First-principles data

transition-state theory on ωB97M-V//r²SCAN+rVV10 predicts that the reaction O-Fe(iPr-amd)* + H2S → O-Fe(SH)* + HiPr-amd (co-reactant's ligand exchange; following O-H* + Fe(iPr-amd)2 → O-Fe(iPr-amd)* + HiPr-amd; the grafted Fe is bonded to one O and one OH of the surface; iPr-amd = N,N'-diisopropylacetamidinato) on hydroxylated (101) surface of α-cristobalite SiO₂, 4.9 OH nm⁻², all single silanols (1.63 nm² surface cell) (remark: r2SCAN+rVV10 missed its lab check on barriers; the products lie above the transition state) has a log10 k (s⁻¹) for barrier crossing from the adsorbed state, 400 °C of 10.6.